{"compound": "AlSb2O6", "space_group": "P42/mnm", "method": "r2SCAN meta-GGA", "ΔEf [eV per atom]": -1.89}
{"compound": "Rb7I5", "space_group": "R3m", "method": "rev-vdW-DF2", "ρ_calc [g/cm3]": 2.61, "energy above the convex hull of competing phases [meV atom⁻¹]": 113}
{"compound": "CaRu2Zn3", "space_group": "P6/mmm", "method": "r2SCAN meta-GGA", "cell volume per atom [Å^3/atom]": 16.6}
{"compound": "LiLu3Co2C3", "space_group": "Cccm", "method": "r2SCAN meta-GGA", "ρ_calc [g/cm3]": 8.68, "energy above the convex hull of competing phases [meV atom⁻¹]": 90, "cohesive energy [eV per atom]": 5.49, "electronic DOS g(EF) [per eV per atom]": 0.35}
{"compound": "RbAlSi", "space_group": "P4/nmm", "method": "r²SCAN+rVV10", "G-modulus [GPa]": 17.3, "E-modulus [GPa]": 42.1}
{"compound": "Tl2MnGeTe4", "space_group": "I-42m", "method": "DFT (PBE)", "ΔEf [eV per atom]": -0.19}
{"compound": "ReOCl2", "space_group": "C2/m", "method": "r²SCAN+rVV10", "maximum local magnetic moment [Bohr magnetons]": 0.37, "saturation magnetization [T]": 0.00, "abs((N_↑ − N_↓)/(N_↑ + N_↓)) at EF [%]": 0.0, "energy of the lowest non-ferromagnetic order relative to the ferromagnetic state [meV per magnetic atom]": -10}
{"compound": "LiZnNiF6", "space_group": "Cmm2", "method": "r²SCAN+U", "remark": "the magnetic order is undecided", "maximum local magnetic moment [Bohr magnetons]": 1.73, "saturation magnetization [T]": 0.00, "energy of the lowest non-ferromagnetic order relative to the ferromagnetic state [meV per magnetic atom]": -1}
{"compound": "Mg4Mn5V6O24", "space_group": "I-4", "method": "r²SCAN+U", "ΔEf [eV per atom]": -2.50}
{"compound": "La2MoO6", "space_group": "P-62m", "method": "r2SCAN meta-GGA", "ρ_calc [g/cm3]": 7.35, "energy above the convex hull of competing phases [meV atom⁻¹]": 465, "cohesive energy [eV per atom]": 6.11}
{"compound": "BaHfCl6", "space_group": "P-31c", "method": "r²SCAN+rVV10", "cell volume per atom [Å^3/atom]": 30.7}
{"compound": "RaFeO3", "space_group": "P-3m1", "method": "r²SCAN+U", "maximum local magnetic moment [Bohr magnetons]": 3.89, "saturation magnetization [T]": 0.00, "energy of the lowest non-ferromagnetic order relative to the ferromagnetic state [meV per magnetic atom]": -95}
{"compound": "MnFe2B2", "space_group": "P4/mbm", "method": "DFT (PBE)", "cell volume per atom [Å^3/atom]": 8.8}
{"compound": "Rb2CeCl6", "space_group": "P-3m1", "method": "r²SCAN+rVV10", "ρ_calc [g/cm3]": 3.26, "energy above the convex hull of competing phases [meV atom⁻¹]": -50, "cohesive energy [eV per atom]": 3.91}
{"compound": "CsAg4BaTe4", "space_group": "P4/mmm", "method": "r²SCAN+rVV10", "ΔEf [eV per atom]": -0.69}
{"compound": "YCo2As2", "space_group": "I4/mmm", "method": "DFT (PBE)", "ΔEf [eV per atom]": -0.70}
{"compound": "K2CaY2S5", "space_group": "R3m", "method": "r²SCAN+rVV10", "ΔEf [eV per atom]": -2.21}
{"compound": "Ba2Au2O5", "space_group": "P42/m", "method": "DFT (PBE)", "cell volume per atom [Å^3/atom]": 17.9}
{"compound": "Cu4NiO5", "space_group": "C2/m", "method": "r2SCAN meta-GGA", "ρ_calc [g/cm3]": 6.61, "energy above the convex hull of competing phases [meV atom⁻¹]": 97, "cohesive energy [eV per atom]": 4.19}
{"compound": "BiSbO3", "space_group": "R-3", "method": "HSE06 hybrid DFT", "calculated direct band gap [eV]": 3.62}
{"compound": "AlCrO3", "space_group": "R-3", "method": "HSE06 hybrid DFT", "calculated E_gap [eV]": 5.32}
{"compound": "K3Cu2F7", "space_group": "Immm", "method": "HSE06 hybrid DFT", "calculated direct band gap [eV]": 3.75, "ρ_calc [g/cm3]": 3.53}
{"compound": "Sr2MnSnO6", "space_group": "R-3", "method": "r2SCAN meta-GGA", "calculated E_gap [eV]": 1.72}
{"compound": "Ta4W6Al5", "space_group": "Cmmm", "method": "DFT (PBE)", "net spin moment [μB/atom]": 0.00}